Calculated properties

Formula & Symmetry & Case & Method & Remark & EA [eV] \\
\hline
BaBi2O6 (10-11) surface & P-31m, no. 162 & 3.7 Å thick film & DFT-HSE06 & - & 4.71 \\
Rb2ReBr6 & Fm-3m & (111) surface, 12.1 Å film & revTPSS & not the ground state & 4.27 \\
baddeleyite-type TaNO (110) surface & - & 10.5 Å thick film & DFT-HSE06 & - & 3.08 \\
GaAl4N5 & I-4 & (100) surface, 7.0 Å film & DFT-r2SCAN & - & 5.06 \\
AgAlTe2 & - & (010) film, about 9 Å thick ({110} on the underlying cubic axes), with S for the outermost Te & DFT-HSE06 & - & 4.16 \\
CsKZnSn (010) surface & Ama2, no. 40 & 12.3 Å thick film & DFT-HSE06 & - & 2.26 \\
Sn2SiGe3 (100) surface & I-4m2, no. 119 & 8.4 Å thick hydrogen-passivated film & r2SCAN+D3(BJ) & - & 3.62 \\
Cd4ZnSSe4 (11-20) surface & R3m, no. 160 & 8.4 Å thick film & mBEEF & - & 4.20 \\